Q: What does hybrid DFT (HSE06) give for H_i near the Si₃N₄/GaN interface, both polar faces of GaN (z = 4.9 Å into the GaN from interface 2, GaN N face (0001̄) against Si₃N₄, coordination 1 N (q = +1) and 3 Ga (q = -1)) (remark: one site in one model; a metastable level; this method missed its lab check)?
A: The vertical transition level relative to the valence band maximum of GaN, q = 0 → -1 is 3.09 eV, the E_relax after vertical transition (0 → -1) is 1.08 eV, the vertical transition level relative to the valence band maximum of GaN, q = -1 → 0 is 1.12 eV, the E_relax after vertical transition (-1 → 0) is 0.88 eV and the ΔQ (0/-1) is 2.2 amu^½ Å.